First-principles data

Calculations on ZrCoCuZn (F-43m) with DFT (PBEsol) yield a net moment of 0.09 μB/atom.

With HSEsol, we obtain for MnCoPtAu (Pmmm) (remark: not the ground state; doubtful: the run may have ended in a false, metastable or unconverged electronic or spin state) a spin polarisation near the Fermi level of -24.59 %.

Calculations on CdZn3SeTe3 (R3m) with PET-OMAD-S (machine-learned potential) yield an elastic constant C44 of 18.32 GPa, a highest zone-centre vibration of the computed cell of 185.6 cm⁻¹, a Poisson's ratio (Hill average) of 0.314, a longitudinal speed of sound in a polycrystal of 3.673 km/s, a transverse speed of sound in a polycrystal of 1.912 km/s and an elastic Debye temperature of 209.7 K.

With DFT (LDA), we obtain for LaRh₂P₂ (I4/mmm) a volume of 16.7 Å³/atom.

With DFT (PBEsol), we obtain for NaLuPo₂ (R3̄m) a mean electron mass of 0.41 m_e.

Calculations on Rb₂PdS₂ (Immm) with DFT (r2SCAN) yield a static permittivity of 8.4.

Calculations on MgGa₂SnN₄ (Pmm2) with DFT (LDA) (remark: doubtful) yield a hole mass (harmonic mean over directions) of 1.217 m_e.

With DFT (LDA), we obtain for YAlO₃ (P3m1) a hole mass (harmonic mean over directions) of 1.352 m_e.